{"compound": "Pt2NI", "space_group": "P-4m2", "method": "DFT-r2SCAN", "density of states within about 0.2 eV of the Fermi level [states/eV per atom]": 0.371, "mean Fermi velocity [10⁵ m/s]": 2.857}
{"compound": "WGeSi", "space_group": "I4mm", "system": "pressure: 6 GPa", "method": "DFT (LDA)", "density of states within about 0.2 eV of the Fermi level [states/eV per atom]": 0.146}
{"compound": "CuZnO2", "space_group": "P3m1", "method": "DFT-PBEsol", "density of states within about 0.2 eV of the Fermi level [states/eV per atom]": 0.642, "mean Fermi velocity [10⁵ m/s]": 2.211}
{"compound": "lithium niobium oxide (Li4NbO4)", "space_group": "I4/m", "system": "+2% equibiaxial strain in (001)", "method": "DFT-PBE", "density of states within about 0.2 eV of the Fermi level [states/eV per atom]": 0.029}
{"compound": "W2Mo intermetallic", "space_group": "Fmmm", "system": "+1.5% strain along the [010] axis, no transverse cell relaxation", "method": "DFT-r2SCAN", "density of states within about 0.2 eV of the Fermi level [states/eV per atom]": 0.443, "mean Fermi velocity [10⁵ m/s]": 7.851, "energy relative to the unstrained cell [meV/atom]": 5.599, "uniaxial stress, positive in tension [GPa]": 7.536}
{"compound": "nickel magnesium germanide (Ni2MgGe)", "space_group": "Fm-3m", "method": "DFT-PBEsol", "density of states within about 0.2 eV of the Fermi level [states/eV per atom]": 0.520, "mean Fermi velocity [10⁵ m/s]": 5.915, "shear modulus (Hill average) [GPa]": 44.87, "Young's modulus (Hill average) [GPa]": 121.9, "elastic constant C11 [GPa]": 171.7, "elastic constant C12 [GPa]": 129.8}
{"compound": "SnSiGe2", "space_group": "P-4m2", "method": "DFT-PBEsol", "remark": "doubtful", "density of states within about 0.2 eV of the Fermi level [states/eV per atom]": 0.029}
{"compound": "Ag2Cu3InSn2", "space_group": "Pm", "system": "at 3 GPa", "method": "PBE+D3", "density of states within about 0.2 eV of the Fermi level [states/eV per atom]": 0.330}
{"compound": "ordered Hf0.5Zr0.5Si0.5Ge0.5", "space_group": "Pm", "method": "DFT-r2SCAN", "density of states within about 0.2 eV of the Fermi level [states/eV per atom]": 0.291}
{"compound": "iron gallium antimonide (Fe2GaSb)", "space_group": "Pmn21", "method": "DFT-PBEsol", "density of states within about 0.2 eV of the Fermi level [states/eV per atom]": 0.648, "spin polarisation near the Fermi level [%]": -26.33, "largest spin moment on one atom [μB]": 2.014}
{"compound": "L10 PtZn", "space_group": "P4/mmm", "system": "at the lattice parameters of FePt", "method": "DFT-PBE", "density of states within about 0.2 eV of the Fermi level [states/eV per atom]": 0.261, "mean Fermi velocity [10⁵ m/s]": 11.30, "Drude plasma energy (mean over directions) [eV]": 7.987, "Drude plasma energy (in the basal plane) [eV]": 7.449, "Drude plasma energy (along c) [eV]": 8.967, "resistivity times mean free path, ρλ (mean over directions) [10⁻¹⁶ Ω m²]": 8.931}
{"compound": "ordered CdTe0.5S0.5", "space_group": "P4/mmm", "method": "DFT (LDA)", "density of states within about 0.2 eV of the Fermi level [states/eV per atom]": 0.257, "mean Fermi velocity [10⁵ m/s]": 5.405}